First-principles data

According to r2SCAN+rVV10, Ru(0001) on TiO2(110) (brookite structure) has a spacing of 1.90 Å.
At the r2SCAN+rVV10 level, Zn(0001) on top of Hf-terminated SrHfO₃(101) (orthorhombic perovskite structure) shows a spacing of 2.53 Å.
At the r2SCAN+rVV10 level, Bi(0001) on LaInO3(100) (orthorhombic perovskite structure) shows a spacing of 2.58 Å.
At the r2SCAN+rVV10 level, Ni(111) on top of YOF(0001) (rhombohedral oxyfluoride structure) shows a spacing of 2.24 Å.
At the r2SCAN+rVV10 level, Bi(0001) on top of YVO₄(110) (zircon structure) shows a spacing of 2.73 Å.
At the r2SCAN+rVV10 level, Ru(0001) on top of Ga₂O₃(0001) (corundum structure) shows a spacing of 2.06 Å.